LDA run on AlGaBN3 (space group Amm2, orthorhombic) finished: electron band mass = 0.36 m₀
WC run on Zn4MgO5 (space group I-4m2, tetragonal), (110)-plane biaxial strain: +3%, cell clamped out of plane finished: electron band mass = 0.18 m₀
LDA run on Sc5GaN6 (space group P-6m2, hexagonal) finished: electron band mass = 0.49 m₀
PBEsol run on Mg4GeSiO8 (space group P3m1, trigonal), [0001] axis strained by +1.6%, remaining dimensions unchanged finished: electron band mass = 0.40 m₀
PBEsol run on Li3NaH4 (space group Pmmm, orthorhombic), (100)-plane biaxial strain: -1.5% (remark: doubtful) finished: electron band mass = 0.35 m₀
r2SCAN run on ZnCd2SSe2 (space group I-4m2, tetragonal) finished: electron band mass = 0.12 m₀
rev-vdW-DF2 run on Ga4Cl7 (space group R-3m), at 6 GPa finished: electron band mass = 0.50 m₀
PBE+D3(BJ) run on MoW3S8 (space group Imm2), -2% biaxial strain in the (010) plane (remark: doubtful) finished: electron band mass = 0.47 m₀